{"compound": "suspended 5-cation-layer-thick membrane cut parallel to the (011) plane of polar orthorhombic HfO2 (Pmn2_1)", "system": "indexed on a 3.4 × 5.1 × 3.8 Å cell, with 1 × (OH⁻ added on the positive face and H⁺ added on the negative face) per 43 Å² cell, faces named by its polarization as cut", "method": "PBEsol on r²SCAN+rVV10 geometries", "remark": "not checked against measurements; the film left that phase as it relaxed, and what it became depends on the search; rough, as the bare film leaves this phase", "ΔE per surface charge pair added by H2O uptake, vs. the bare slab (negative if favorable) [eV]": -0.095}